DFT results

crystal; space group; case; method; remark; result
a free-standing (100) film of 8 cation layers cut from rutile (P42/mnm) SnO2; -; bare; r²SCAN+rVV10; not checked against measurements; "average bond distance in metal layer 1 counting inward from the surface (mean of top and bottom) 2.046 Å; average bond distance in metal layer 2 counting inward from the surface (mean of top and bottom) 2.061 Å; average bond distance in metal layer 3 counting inward from the surface (mean of top and bottom) 2.062 Å; average bond distance in metal layer 4 counting inward from the surface (mean of top and bottom) 2.062 Å"
copper dialuminide (CuAl₂); I4/mcm; Ru substituting for Cu; DFT (PBEsol); not checked against measurements; "defect formation energy relative to the lowest-energy Ru site at the Cu-rich limit where a native defect becomes spontaneous 0.00 eV; defect formation energy relative to the lowest-energy Ru site at the Al-rich limit where a native defect becomes spontaneous 0.00 eV; ΔEf relative to the most stable Ru site (midpoint chemical potentials) 0.00 eV"
breakdown of CHCCHCCH already adsorbed on molybdenum (110) into CHCCH* and CHC*; -; -; optB88-vdW//rev-vdW-DF2; "the same calculation in rev-vdW-DF2 missed its lab check; the barrier may be too low, as DFT didn't follow the whole path"; activation energy (Ea) relative to the adsorbed reactant state 1.12 eV
dissociation of adsorbed CHCH₂CH₂C into adsorbed CCH₂CH₂C and H on Ir(211); -; -; RPBE//rev-vdW-DF2; not checked against measurements; surface reaction energy ΔE, each adsorbate in its own cell -0.42 eV
NH2NH adsorbed on Ru(0001) precovered with 1.9 acac per nm²; -; 1.59 nm² cell, acac: acetylacetonate; optB88-vdW//rev-vdW-DF2; the same calculation in rev-vdW-DF2 missed its lab check on clean surfaces; formation energy with NH₃(g) and H₂(g) as reference states 0.20 eV
anatase titanium(IV) oxide; -; interstitial Ru atom; HSE06 + a hydrogenic model with r²SCAN's band mass; "a lower state may be missing; less sure for a partly filled d or f shell; the host's gap is unsure; this method missed its lab check"; "(2+/+) defect level above the top of the valence band 3.67 eV; (2+/+) defect level below the bottom of the conduction band 0.02 eV; (+/0) defect level above the top of the valence band 3.68 eV; (+/0) defect level below the bottom of the conduction band 0.00 eV"
VSi2; P6222; (20-21) surface, outer planes as cut: VSi2/VSi2/Si/VSi at depths of 0.0/0.6/1.2/1.3 Å; rev-vdW-DF2; not checked against measurements; specific surface energy 2.56 J m-2
Al₀.₇₅Sc₀.₂₅N (wurtzite), Gd content 4.17% of cation sites; -; cell relaxed to zero stress, single Al₃₄Sc₁₂Gd₂N₄₈ SQS, lowest-energy polarization inversion path found with no imposed uniformity, 48 f.u.; r²SCAN+rVV10; not checked against measurements; polarisation switching barrier 72.1 meV per formula unit
InGaZnO₄ in the amorphous state; -; "O atom (bonded to 1 In and 2 Ga; to 1 In, 2 Ga and 1 Zn without the defect; 2.51 Å from the defect) at an O vacancy (charge +2; the missing O was bonded to 2 In and 1 Ga; nearest metals In at 2.3 Å, Ga at 2.9 Å, In at 3.0 Å, Ga at 3.7 Å and Ga at 3.8 Å)"; HSE06 on r²SCAN geometries; "such values missed their lab check; a learned potential made the glass"; ¹⁷O QCC (C_Q) 5.67 MHz
amorphous indium gallium zinc oxide with an atomic ratio of In:Ga:Zn = 2:1:3; -; "H atom (of a hydroxyl; nearest O at 0.984 and 1.78 Å; its O has Ga at 1.90 Å (which has 4 O), In at 2.61 Å (6 O)) at interstitial H (charge +1; as a hydroxyl; nearest metals Ga at 2.4 Å, In at 2.6 Å, In at 2.7 Å, In at 2.8 Å and In at 3.1 Å)"; DFT (r2SCAN); "such values missed their lab check, which had only other elements; a learned potential made the glass"; "²H QCC (C_Q) 0.231 MHz; asymmetry ηQ of the quadrupole coupling tensor 0.08"
gas-phase dissociative ionization e⁻ + PH2(vinyl) → PH2 + C2H3⁺ + 2 e⁻; -; -; CCSD(T)//ωB97X-D3(BJ); not checked against measurements; thermochemical reaction threshold ΔE(0 K) 12.03 eV
otherwise H-terminated Si(110); -; band of the Si-H stretch of SiH bonded to three Si (one mode per cell) at the reacting site after the step SiH4(g) → SiH3* + H* (at two bonded surface atoms (bare Si and bare Si)), cell covering 1.3 square nanometres; DFT (PBEsol); "not checked against measurements; the product may have lower forms"; IR band intensity per simulation cell (electric field along the surface normal) 5.2 km/mol